Simulation summary

r²SCAN+rVV10 predicts that one triplet O2 molecule in densified amorphous SiO2 (at one cell's lowest site, centred 2.57 Å from the nearest atom of the undisturbed glass, closest contact O to O 2.79 Å) (remark: not checked against measurements; the glass is a bond-switching model; the search can miss sites where the gas takes an electron or reacts) has a gas insertion energy E_ins (w.r.t. the free gas, negative for binding) of -0.14 eV and a ZPE correction to the solution energy of 0.04 eV.
r²SCAN+rVV10 on rescaled r²SCAN geometries gives the point defect He_i in TaN (space group P-6m2) (most favorable site, He coordination: 3 N + 6 Ta, reference state: He(g)) (remark: not checked against measurements) a heat of solution without zero-point correction of 5.12 eV and an energy of solution corrected for zero-point vibrations using r2SCAN frequencies of 5.29 eV.
PBEsol on r²SCAN geometries predicts that the point defect Ge_Al in RuAl (space group Pm-3m) (remark: not checked against measurements) has a Ge impurity formation energy, referenced to bulk Ge and bulk Al of 0.27 eV.
r²SCAN+rVV10 on r²SCAN geometries predicts that Al_i in amorphous AlN (q = +1 e, Fermi level in mid-gap, arithmetic mean over the global-minimum sites of the cells) (remark: not checked against measurements; a learned potential made the glass; an electronic state is unsure) has a solution energy with bulk aluminum as the reference state of -0.01 eV and a formation energy with μ_Al set to the energy of an isolated Al atom of -3.74 eV.
optB86b-vdW on r²SCAN geometries predicts that the point defect Cu_Si in NiSi (space group Pnma) (remark: not checked against measurements) has a Cu impurity formation energy, referenced to bulk Cu and bulk Si of 1.00 eV.
rev-vdW-DF2 on r²SCAN+rVV10 geometries predicts that one H2O molecule in amorphous hydrogenated silicon nitride (SiN:H) with 20 atomic percent hydrogen (simulation cell Si44N62H26) (min.-energy site, 1 cell, d(center–nearest atom) = 2.13 Å in pristine glass, min. contact d(H···N) = 1.90 Å) (remark: not checked against measurements; the glass is a bond-switching model; for the intact gas, which may also react with the glass) has a gas insertion energy E_ins (w.r.t. the free gas, negative for binding) of -0.86 eV.
optB86b-vdW on r²SCAN geometries predicts that the point defect Ni_Al in Al3Sc (space group Pm-3m) (remark: not checked against measurements) has a Ni impurity formation energy, referenced to bulk Ni and bulk Al of -0.29 eV.
r²SCAN+rVV10 on r²SCAN geometries predicts that an interstitial Co impurity in carbon-doped silicon oxide (SiCOH) with 2 CH3 per 3 Si (q = -1 e, Fermi level in mid-gap, arithmetic mean over the global-minimum sites of the cells) (remark: not checked against measurements; the glass is a bond-switching model) has a solution energy with bulk cobalt as the reference state of 5.16 eV and a formation energy with μ_Co set to the energy of an isolated Co atom of 0.27 eV.
r²SCAN+rVV10 predicts that one NO molecule in amorphous SiOCN with 11 at.% H (Si40O40N18C10H14 model) (min.-energy site, 1 cell, d(center–nearest atom) = 3.13 Å in pristine glass, min. contact d(N···H) = 2.80 Å) (remark: not checked against measurements; the glass is a bond-switching model; the search can miss sites where the gas takes an electron or reacts) has a gas insertion energy E_ins (w.r.t. the free gas, negative for binding) of -0.38 eV and a ZPE correction to the solution energy of 0.02 eV.
r²SCAN on r²SCAN+rVV10 geometries predicts that one CH4 molecule in a-SiOC (9 at.% C, H-free, Si42C10O64 supercell) (min.-energy site, 1 cell, d(center–nearest atom) = 3.34 Å in pristine glass, min. contact d(H···O) = 2.77 Å) (remark: not checked against measurements; the glass is a bond-switching model) has a gas insertion energy E_ins (w.r.t. the free gas, negative for binding) of -0.10 eV.
r²SCAN+rVV10 on r²SCAN geometries gives an extra Cu atom in amorphous GeSe (charge -1, Fermi level at mid-gap, mean over cells' lowest sites) (remark: not checked against measurements; a learned potential made the glass) a solution energy with bulk copper as the reference state of -0.06 eV and a formation energy with μ_Cu set to the energy of an isolated Cu atom of -4.19 eV.
RPBE on rescaled r²SCAN geometries gives the point defect Br_i in Ru (space group P63/mmc) (minimum-energy position, CN = 4 (Br–Ru), via dissociation of HBr into dissolved Br and free H2) (remark: not checked against measurements; the small cell strains the interstitial, raising its energy) a heat of solution without zero-point correction of 9.79 eV and an energy of solution corrected for zero-point vibrations using r2SCAN frequencies of 9.82 eV.
r²SCAN+rVV10 predicts that one HCl molecule in a-SiCN:H with 21 at.% H (modeled as Si46N32C26H28) (min.-energy site, 1 cell, d(center–nearest atom) = 1.6 Å in pristine glass, min. contact d(H···N) = 1.92 Å) (remark: not checked against measurements; the glass is a bond-switching model; bonds of the glass change; for the intact gas, which may also react with the glass; counted from a lower form of the glass) has a gas insertion energy E_ins (w.r.t. the free gas, negative for binding) of -0.65 eV and a ZPE correction to the solution energy of 0.05 eV.
PBEsol on r²SCAN geometries gives the point defect Zn_Ti in TiC (space group Fm-3m) (rich conditions defined by equilibrium with the elemental solids or by vacancy formation energies falling to zero, other intermetallic or compound phases disregarded) (remark: not checked against measurements) a defect formation energy of dissolved Zn, Ti-rich chemical potentials, bulk Zn reference of 5.25 eV and a defect formation energy of dissolved Zn, C-rich chemical potentials, bulk Zn reference of 4.58 eV.
DD-PBE0 on r²SCAN geometries gives an extra Zn atom in amorphous LaAlO3 (charge +2, Fermi level at mid-gap, mean over cells' lowest sites) (remark: not checked against measurements; a learned potential made the glass) a formation energy with μ_Zn set to the energy of an isolated Zn atom of -1.88 eV.
rev-vdW-DF2 on r²SCAN+rVV10 geometries predicts that one CO2 molecule in hydrogenated amorphous silicon carbonitride (SiCN:H) with 39% H (modelled as Si36N22C28H54) (at one cell's lowest site, centred 2.84 Å from the nearest atom of the undisturbed glass, closest contact O to H 2.66 Å) (remark: not checked against measurements; the glass is a bond-switching model; for the intact gas, which may also react with the glass) has a gas insertion energy E_ins (w.r.t. the free gas, negative for binding) of -0.41 eV.